Simulation summary

- CH3CH2CH2CH3 adsorbed on Al/Ru-terminated RuAl(110): detailed balance with unit sticking on rev-vdW-DF2 (remark: this method missed its lab check on binding energies) log10 of the desorption rate constant in s⁻¹ (200 °C) 9.0, log10 of the desorption rate constant in s⁻¹ (300 °C) 10.2, log10 of the desorption rate constant in s⁻¹ (400 °C) 10.9
- Cu(iPr-amd) adsorbed on Al/Cu-terminated η2-CuAl(001) (axes b < c < a), iPr-amd: N,N'-diisopropylacetamidinate: detailed balance with unit sticking on rev-vdW-DF2 (remark: this method missed its lab check on binding energies) log10 of the desorption rate constant in s⁻¹ (200 °C) -24.9, log10 of the desorption rate constant in s⁻¹ (300 °C) -17.2, log10 of the desorption rate constant in s⁻¹ (400 °C) -11.7
- CH3N(CH3)CH2CHNCH3(ads) on NiAl(100) with Al termination: detailed balance with unit sticking on optB88-vdW//rev-vdW-DF2 (remark: the same calculation in rev-vdW-DF2 missed its lab check on binding energies) log10 of the desorption rate constant in s⁻¹ (200 °C) -16.5, log10 of the desorption rate constant in s⁻¹ (300 °C) -10.1, log10 of the desorption rate constant in s⁻¹ (400 °C) -5.6
- AlCpI2 adsorbed on Al-terminated Ni2Al3(10-11): detailed balance with unit sticking on optB88-vdW//rev-vdW-DF2 (remark: the same calculation in rev-vdW-DF2 missed its lab check on binding energies; an adsorbate's ring lies on the surface, and has nearly left its metal; some starts fell apart, so it may be short-lived) log10 of the desorption rate constant in s⁻¹ (200 °C) -11.8, log10 of the desorption rate constant in s⁻¹ (300 °C) -6.4, log10 of the desorption rate constant in s⁻¹ (400 °C) -2.7
- CH3OH adsorbed on the ZrAl3(110) surface, D0₂₃ structure, Al-terminated: detailed balance with unit sticking on rev-vdW-DF2 (remark: this method missed its lab check on binding energies) log10 of the desorption rate constant in s⁻¹ (200 °C) 8.4, log10 of the desorption rate constant in s⁻¹ (300 °C) 9.6, log10 of the desorption rate constant in s⁻¹ (400 °C) 10.5
- HMe-amd adsorbed on Al/Cu-terminated θ-CuAl2(101), HMe-amd: N,N'-dimethylacetamidine: detailed balance with unit sticking on rev-vdW-DF2 (remark: this method missed its lab check on binding energies) log10 of the desorption rate constant in s⁻¹ (200 °C) 2.8, log10 of the desorption rate constant in s⁻¹ (300 °C) 5.4, log10 of the desorption rate constant in s⁻¹ (400 °C) 7.1
- POF3 adsorbed on the Pt(111) surface: detailed balance with unit sticking on r²SCAN+rVV10//rev-vdW-DF2 (remark: the same calculation in rev-vdW-DF2 missed its lab check on binding energies) log10 of the desorption rate constant in s⁻¹ (200 °C) 11.0, log10 of the desorption rate constant in s⁻¹ (300 °C) 11.7, log10 of the desorption rate constant in s⁻¹ (400 °C) 12.1